Computed values

added hydrogen atom in amorphous Ti$_{42}$C$_{17}$N$_{41}$, in one cell, at the most stable site, with nearby atoms N 1.02, C 2.06, N 2.11 Å away
functional: r2SCAN
remark: a learned potential made the glass
Bader charge of H: 0.43 e
rough partial volume of H: -2.8 Å³
largest displacement of a host atom (one of Ti): 0.20 Å

H_O in a-SnZnO (Sn:Zn = 2:1), H attached to Zn (1.71 Å) and a second Zn (1.78 Å), 2.76 Å from the closest O, charge state q = 0
functional: r2SCAN
remark: a learned potential made the glass
Bader charge of H: -0.39 e

V_O containing one H in a-SnO$_{2}$, q = 0, d(H–Sn) = 1.73 Å, d$_{min}$(H···O) = 2.74 Å
functional: r2SCAN
remark: a learned potential made the glass
Bader charge of H: -0.37 e

an O vacancy holding one H in amorphous In-Ge oxide (In:Ge = 5:1), charge 0, with H bonded to In at 1.82 Å, In at 2.41 Å, and 2.67 Å from the nearest O
functional: r2SCAN
remark: a learned potential made the glass
Bader charge of H: -0.44 e